r2SCAN predicts that As₃NbNi₃Zn₂ (Imm2) has an enthalpy of formation of -0.36 eV per atom.
r2SCAN gives YMn3O6 (Pban) an enthalpy of formation of -2.51 eV per atom.
PBE gives CrB-type scandium monosilicide an enthalpy of formation of -0.84 eV per atom.
r2SCAN gives CuLi₂O₈W₂ (P1̄) an enthalpy of formation of -2.14 eV per atom.
r2SCAN gives AcNpO₄ (P2₁/c) an enthalpy of formation of -3.56 eV per atom.
r2SCAN gives Mn2Co3NiSi2 (P4/nmm) an enthalpy of formation of -0.49 eV per atom.
r2SCAN gives Bi₅Cu₄S₁₀ (C2/m) an enthalpy of formation of -0.36 eV per atom.
r2SCAN+U predicts that Cl₆CoNiTl₂ (P4/mmm) has an enthalpy of formation of -1.08 eV per atom.